{"compound": "Ba2In3Ge", "space_group": "Cm", "method": "r2SCAN", "elastic stiffness constant C44 [GPa]": 25.1, "elastic stiffness constant C55 [GPa]": 19.2, "elastic stiffness constant C66 [GPa]": 20.1, "elastic stiffness constant C15 [GPa]": -8.6, "elastic stiffness constant C25 [GPa]": 8.3, "elastic stiffness constant C35 [GPa]": -4.3}
{"compound": "Cs2KGa3F12", "space_group": "R-3m", "method": "r2SCAN", "effective mass of conduction electrons within the a–b plane [mₑ]": 0.52, "conduction-band effective mass along c [mₑ]": 0.63}
{"compound": "PdP4F12", "space_group": "I-43m", "method": "r2SCAN+rVV10", "Pd 4d PDOS per atom integrated over occupied states": 9.3, "barycentre of the filled part of the Pd 4d band referenced to the valence band edge Ev [eV]": -2.51, "P 3p PDOS per atom integrated over occupied states": 1.6, "barycentre of the filled part of the P 3p band referenced to the valence band edge Ev [eV]": -5.71, "F 2p PDOS per atom integrated over occupied states": 5.5, "barycentre of the filled part of the F 2p band referenced to the valence band edge Ev [eV]": -5.99}
{"compound": "Bi2AlS4I", "space_group": "C2/m", "method": "r2SCAN+rVV10 shifted to the HSE06 gap", "computed absorption threshold measured from the band-gap energy [eV]": 0.08, "photon energy hν at the 10 per micron onset of direct absorption [eV]": 2.97, "absorption coefficient at 589 nm from direct transitions [per μm]": 0.00, "ideal solar cell efficiency for a 0.5 μm thick absorber with direct absorption only [%]": 14.6}
{"compound": "Hf4Te5S", "space_group": "C2/m", "method": "r2SCAN+rVV10", "reflectivity at 450 nm [%]": 40, "reflectivity at 550 nm [%]": 52, "reflectivity at 633 nm [%]": 53, "reflectivity at 650 nm [%]": 52}
{"compound": "Fe3B7O14", "space_group": "Cc", "method": "r2SCAN+U", "elastic stiffness constant C44 [GPa]": 92.2, "elastic stiffness constant C55 [GPa]": 91.1, "elastic stiffness constant C66 [GPa]": 107, "elastic stiffness constant C15 [GPa]": 7.7, "elastic stiffness constant C25 [GPa]": -6.2, "elastic stiffness constant C35 [GPa]": 1.7}
{"compound": "RbBaBiBr6", "space_group": "P-31c", "method": "r2SCAN+rVV10", "rubidium electric field gradient (Vzz) [×10²¹ V/m²]": 1.24, "asymmetry parameter of the electric field gradient at Rb": 0.00, "absolute value of the nuclear quadrupole coupling constant of rubidium [MHz]": 4.01, "highest zero-field quadrupole resonance frequency of the Rb nuclei [MHz]": 2.00, "barium electric field gradient (Vzz) [×10²¹ V/m²]": 4.98, "asymmetry parameter of the electric field gradient at Ba": 0.00}
{"compound": "Ra5Al5Pb", "space_group": "P-6m2", "method": "r2SCAN", "ρλ along the worst axis [×10⁻¹⁶ Ω m²]": 75.2}
{"compound": "lithium titanium pyrophosphate", "space_group": "P2_1", "method": "r2SCAN+U", "computed lowest direct bandgap [eV]": 2.03}
{"compound": "CeMgI6", "space_group": "P-31m", "method": "r2SCAN+rVV10", "Ce 5d PDOS per atom integrated over occupied states": 2.2, "Ce 4f PDOS per atom integrated over occupied states": 1.1, "barycentre of the filled part of the Ce 4f band referenced to the valence band edge Ev [eV]": -0.86, "I 5p PDOS per atom integrated over occupied states": 5.3, "barycentre of the filled part of the I 5p band referenced to the valence band edge Ev [eV]": -1.53}
{"compound": "BiSc2RuO8", "space_group": "Cmmm", "method": "r2SCAN", "bulk/shear modulus ratio": 2.25, "speed of longitudinal sound waves [km/s]": 6.87, "transverse speed of sound [km/s]": 3.63, "average sound speed v_avg [km/s]": 4.06, "Debye temperature (ΘD) [K]": 525, "minimum phonon thermal conductivity [W m⁻¹ K⁻¹]": 1.5}
{"compound": "ScZnAl2", "space_group": "P4/mmm", "method": "r2SCAN", "ωp [eV]": 5.58, "r.m.s. Fermi speed [×10⁵ m/s]": 8.27, "ρ0λ product [×10⁻¹⁶ Ω m²]": 13.8, "minimum unscreened plasma frequency [eV]": 5.47, "plasma frequency along the direction where it is highest [eV]": 5.78, "ρ0λ along the best axis [×10⁻¹⁶ Ω m²]": 12.6}
{"compound": "TiV2O6", "space_group": "C2/m", "method": "r2SCAN+U", "shear modulus G [GPa]": 31.5, "elastic modulus (E) [GPa]": 87.4, "Poisson ratio": 0.39, "mass per unit volume [g/cm³]": 3.61, "bulk modulus [GPa]": 122, "AU": 7.5}
{"compound": "Sc3Pd7Si4", "space_group": "C2/m", "method": "r2SCAN", "elastic stiffness constant C44 [GPa]": 72.4, "elastic stiffness constant C55 [GPa]": 55.3, "elastic stiffness constant C66 [GPa]": 76.0, "elastic stiffness constant C15 [GPa]": -9.8, "elastic stiffness constant C25 [GPa]": 4.2, "elastic stiffness constant C35 [GPa]": 7.1}
{"compound": "Ag2GeS3", "space_group": "Cc", "method": "r2SCAN shifted to the HSE06 gap", "principal refractive index at 589 nm (12° from a)": 2.82, "refractive index (589 nm, 27° from c)": 2.99, "refractive index n along [010] at λ = 589 nm": 3.03}
{"compound": "C21H15BrO", "space_group": "P-1", "method": "r2SCAN+rVV10", "mean atomic volume [Å^3/atom]": 10.0}
{"compound": "HfZr2N3", "space_group": "P-3m1", "method": "r2SCAN", "reflectivity at 450 nm [%]": 82, "reflectivity at 550 nm [%]": 92, "reflectivity at 633 nm [%]": 94, "reflectivity at 650 nm [%]": 95}
{"compound": "NaAuGa3", "space_group": "I4mm", "method": "r2SCAN", "reflectivity at 450 nm [%]": 55, "reflectivity at 550 nm [%]": 67, "reflectivity at 633 nm [%]": 71, "reflectivity at 650 nm [%]": 72}
{"compound": "Nb3Ag2", "space_group": "I4/mmm", "method": "r2SCAN", "mean atomic volume [Å^3/atom]": 17.7}
{"compound": "PbPdIrO6", "space_group": "P-31c", "method": "r2SCAN", "Néel temperature [K]": 101, "mean-field transition temperature TMF [K]": 122, "Curie–Weiss temperature [K]": -97, "spin-wave bandwidth [meV]": 28, "spin-wave velocity vsw (maximum) [km/s]": 20, "slowest magnon speed [km/s]": 10}
{"compound": "Mg2Ir5ZnP2", "space_group": "P4/mbm", "method": "r2SCAN", "5d-projected local density of states at the Fermi level per eV per iridium atom": 0.27, "3d-projected local density of states at the Fermi level per eV per zinc atom": 0.015, "3p-projected local density of states at the Fermi level per eV per phosphorus atom": 0.13}
{"compound": "Co7Pt", "space_group": "Fm-3m", "method": "r2SCAN", "smallest cobalt–cobalt separation d_min [angstrom]": 2.54, "shortest Co–Pt bond length [angstrom]": 2.54}
{"compound": "monoclinic rubidium tantalate", "method": "r2SCAN shifted to the HSE06 gap", "refractive index (589 nm, 18° from c)": 1.89, "principal refractive index at 589 nm (23° from a)": 1.90, "refractive index n along [010] at λ = 589 nm": 1.90}
{"compound": "Ba2PdPtZn6", "space_group": "Fm-3m", "method": "r2SCAN", "reflectivity at 450 nm [%]": 53, "reflectivity at 550 nm [%]": 44, "reflectivity at 633 nm [%]": 41, "reflectivity at 650 nm [%]": 41}
{"compound": "Cs(NH3)2NH2", "space_group": "C222_1", "method": "r2SCAN+rVV10", "cesium electric field gradient (Vzz) [×10²¹ V/m²]": -8.22, "asymmetry parameter of the electric field gradient at Cs": 0.21, "absolute value of the nuclear quadrupole coupling constant of cesium [MHz]": 0.682, "highest zero-field quadrupole resonance frequency of the Cs nuclei [MHz]": 0.145}
{"compound": "CrSnS2", "space_group": "P2_1/m", "method": "r2SCAN+rVV10", "largest sphere-integrated spin magnetisation [Bohr magnetons]": 2.64}
{"compound": "Sc3PdAl3Sn2", "space_group": "P-62m", "method": "r2SCAN", "real part of the dielectric constant at a wavelength of 633 nm": 1.8, "imaginary permittivity ε″ at 633 nm": 24}
{"compound": "RbTlPbF6", "space_group": "P312", "method": "r2SCAN", "m*_DOS (electrons) [mₑ]": 12, "300 K effective density of conduction-band states NC [cm⁻³]": 1.1e+21, "energy difference between the first and second conduction bands [eV]": 1.93, "hole effective mass mh* [mₑ]": 7.0, "mdh* [mₑ]": 13, "Nv at 300 K [cm⁻³]": 1.2e+21}
{"compound": "Au5GeBi", "space_group": "P4/mmm", "method": "r2SCAN", "germanium electric field gradient (Vzz) [×10²¹ V/m²]": 3.58, "asymmetry parameter of the electric field gradient at Ge": 0.00, "absolute value of the nuclear quadrupole coupling constant of germanium [MHz]": 17.0, "highest zero-field quadrupole resonance frequency of the Ge nuclei [MHz]": 2.83, "bismuth electric field gradient (Vzz) [×10²¹ V/m²]": 11.8, "asymmetry parameter of the electric field gradient at Bi": 0.00}
{"compound": "MgV3(SO4)6", "space_group": "P1", "method": "r2SCAN+U", "m*_DOS (electrons) [mₑ]": 10, "300 K effective density of conduction-band states NC [cm⁻³]": 7.9e+20, "energy distance to the next-lowest conduction band with the same spin orientation [eV]": 0.10, "spin splitting between the conduction band edges [eV]": 1.05, "hole effective mass mh* [mₑ]": 28, "mdh* [mₑ]": 10}
{"compound": "Sc2MgAu4Ga", "space_group": "R-3m", "method": "r2SCAN", "reflectivity at 450 nm [%]": 45, "reflectivity at 550 nm [%]": 55, "reflectivity at 633 nm [%]": 64, "reflectivity at 650 nm [%]": 66}
{"compound": "AgIn5Te4Se4", "space_group": "P-42m", "method": "r2SCAN+rVV10 shifted to the HSE06 gap", "n(E ⊥ c) at 589 nm": 3.17, "refractive index for 589 nm light polarised parallel to the c-axis": 3.35}